Computed values

| crystal | functional | remark | valence offset (film less substrate) [eV] | conduction offset (film less substrate) [eV] |
|---|---|---|---|---|
| orthorhombic PbO(100) on rhombohedral MgB9N(10-11), lattice match 2 | r2SCAN+rVV10 with HSE06 band edges | - | -0.805 | -0.259 |
| orthorhombic BiInO3(010) on cubic C(110) | r2SCAN+rVV10 with HSE06 band edges | - | -0.428 | -1.89 |
| hexagonal AlN(10-10) on tetragonal Ca2ZnN2(001), lattice match 3 | r2SCAN+rVV10 with HSE06 band edges | - | -1.23 | 2.81 |
| cubic CdF2(111) on chalcopyrite MgGeP2(110) | r2SCAN+rVV10 with HSE06 band edges | - | -4.40 | -1.26 |
| Fm-3m CaF2(111) on C2/c LaNbO4(22-1) | r2SCAN+rVV10 with HSE06 band edges | - | -2.44 | 1.79 |
| SiO2(001) (I-42d) on ferroelectric orthorhombic ZrO2(100), lattice match 3 | r2SCAN+rVV10 with HSE06 band edges | - | -1.43 | 0.893 |
| TiO2(101) (I41/amd) on orthorhombic Ta3N5(001) | r2SCAN+rVV10 with HSE06 band edges | - | -1.58 | -0.222 |
| rhombohedral KYS2(10-14) on rhombohedral RbErS2(10-14) | r2SCAN+rVV10 with HSE06 band edges | 4f levels left out | -0.166 | -0.0772 |